Computed values

1. Zn$_{4}$OTe$_{3}$ (space group No. 215): DFT-HSE06 calculated band gap 0.3 eV
2. AgZn2AlSe4 (space group I-42m): DFT-r2SCAN r2SCAN-BTE phonon thermal conductivity at 300 K, maximised over all directions 3.28 W m-1 K-1
3. TiGe$_{2}$O$_{6}$ (space group No. 136): r2SCANh optical dielectric constant 4.64, lowest optical phonon frequency ω$_{opt}$(Γ) 111 1/cm, frequency of the highest optical mode at the Γ point (LO–TO splitting included) 857 1/cm
4. CuHg$_{2}$AlTe$_{4}$ (space group No. 31): strained cells' levels (r2SCAN, without spin-orbit coupling) conduction-band deformation potential 6.2 eV